Computed values

MS1 gives BaSrLa2Ti4O12 (I4/mmm, #139) (remark: doubtful: it includes the strain energy of another functional's geometry) an energy of mixing from BaLaTi2O6 and SrLaTi2O6 in the P4/mmm structure of 1.374 meV/atom.